a (1 1 0)-oriented Ni2WTi3 surface (No. 123) (4.4 Å film) was studied in DFT (r2SCAN) (remark: doubtful), where its electronic density of states near the Fermi level (within about 0.2 eV) equals 1.215 states/eV per atom. Within hybrid DFT (HSE06), a (1 0 1)-oriented CrTi2 surface (No. 139) (8.7 Å film) is found to have an electronic density of states near the Fermi level (within about 0.2 eV) of 0.853 states/eV per atom. Within DFT-PBEsol, a (1 0 0)-oriented SnTe5 surface (No. 10) (11.0 Å film) is found to have an electronic density of states near the Fermi level (within about 0.2 eV) of 0.496 states/eV per atom. The (100) surface of Sc2Cu2Sn (P4/mbm) (10.6 Å film) was studied in DFT (LDA) (remark: doubtful), where its electronic density of states near the Fermi level (within about 0.2 eV) equals 0.821 states/eV per atom. Within DFT (LDA), Ti3V2N4 (C2/m) is found to have an electronic density of states near the Fermi level (within about 0.2 eV) of 0.301 states/eV per atom. Within DFT-PBEsol, a (1 0 0)-oriented perovskite NbCaO3 surface (11.3 Å film) is found to have an electronic density of states near the Fermi level (within about 0.2 eV) of 0.409 states/eV per atom. Within vdW-DF-cx, Ta5Nb4Pt (P4/mmm) is found to have an electronic density of states near the Fermi level (within about 0.2 eV) of 1.090 states/eV per atom. Within DFT-PBEsol, the (010) surface of Cd2SSe (Pmmn) (11.0 Å film) is found to have an electronic density of states near the Fermi level (within about 0.2 eV) of 0.133 states/eV per atom. Within hybrid DFT (HSE06), a (10-10)-oriented Ga4CuNi2Y surface (No. 166) (3.5 Å film) is found to have an electronic density of states near the Fermi level (within about 0.2 eV) of 0.441 states/eV per atom. Within DFT (LDA), La3Pt2NiIn3 (P-62m) is found to have an electronic density of states near the Fermi level (within about 0.2 eV) of 0.798 states/eV per atom. Within HISS, AlRh4 (No. 87) is found to have an electronic density of states near the Fermi level (within about 0.2 eV) of 0.588 states/eV per atom. a (1 1 0)-oriented Al3NiPtRu surface (No. 99) (4.3 Å film) was studied in HISS, where its electronic density of states near the Fermi level (within about 0.2 eV) equals 0.476 states/eV per atom.